Simulation summary

monoclinic YInO3 [Cm, monoclinic] by HSE06 (remark: doubtful: it includes the strain energy of another functional's geometry) => energy relative to the composition-weighted average of Y2O3 and In2O3 in their C2/m forms 11.54 meV/atom